r²SCAN predicts that η-AuSn4 (space group Ccce) (uniaxial strain ε = +3% along [010]) has a longest distance from Sn to its first shell of neighbours of 3.101 Å and a mean transverse strain of -0.878 %.

GGA-PBEsol gives Ca2Ga2O5 (space group Ima2) ((001)-plane biaxial strain: +2%, cell clamped out of plane) a mean electron effective mass of 0.29 electron masses.